compound	symmetry	functional	result
Li₃CePa₂Se₆	#12	DFT (r2SCAN)	atomic volume 24 Å³ per atom
BaCa₂Au₂	#36	DFT (r2SCAN)	volume-normalized absorption cross section of a small nanosphere in water (400–700 nm) 55 μm²/μm³; volume-normalized absorption cross section of a small nanosphere in water (700–1350 nm) 5.7 μm²/μm³
Cu₂GeTeS₂	#44	DFT (r2SCAN)	magnitude of CQ(Ge) 20.5 MHz; highest-frequency Ge NQR line 3.37 MHz; principal EFG component Vzz at the Te site -48.9 ×10²¹ V/m²; ηQ(Te) 0.27; principal EFG component Vzz at the S site 13.2 ×10²¹ V/m²; ηQ(S) 0.07
MoOCl₄	#2	r²SCAN + spin-orbit coupling	spin-orbit-induced spin splitting in the valence band 0.00 meV; coefficient α of the SOC-induced valence-band spin splitting 0.00 eV Å; conduction-band spin splitting Δc 0.00 meV; spin-splitting strength α in the conduction band 0.00 eV Å
U₂Mn₁₂P₇	#174	DFT (r2SCAN)	N(EF) including spin-orbit coupling 0.65 per eV per atom
YRh₂Al₃	#191	DFT (r2SCAN)	reflectivity at 450 nm 38 %; reflectivity at 550 nm 42 %; reflectivity at 633 nm 51 %; reflectivity at 650 nm 54 %
VMnRuSi	#216	DFT (r2SCAN)	ε2 at 3 eV excluding the intraband (Drude) term 23; ε2 at 5 eV excluding the intraband (Drude) term 12
RbMgSbS₃	#11	r²SCAN+rVV10	average Rb Bader charge 0.83 e; average Mg Bader charge 1.66 e; average Sb Bader charge 1.27 e; average S Bader charge -1.25 e